Crystal	Case	Method	Remark	Binding energy Eb of the gallium 2p3/2 level with respect to the vacuum level of the surface without adsorbates (calibrated to one measured line) [eV]
bare GaN(10-10)	surface Ga atom (bonded to 4 N, and to Al of the adsorbate; 1.1 Å below the adsorbate-free surface's top heavy atom) beside reacted AlCl3 (split into AlCl2 (on Ga and N) and Cl (on Ga)), coverage 1.01 per nm²	r²SCAN ΔSCF on r²SCAN+rVV10 geometries	its lab check passed, but had no case like this; its calibration, in a metal, may not carry over; other products may be lower	1121.79
clean β-Ga2O3(010) slab	surface Ga atom (bonded to 3 O, and to S of the adsorbate; 0.1 Å below the adsorbate-free surface's top heavy atom) beside intact adsorbed EtSH, coverage 0.73 per nm²	r²SCAN ΔSCF on r²SCAN+rVV10 geometries	its lab check passed, but had no case like this; the surface is metastable, as it has a lower form; its calibration, in a metal, may not carry over; at best metastable, as a reacted form is lower	1122.94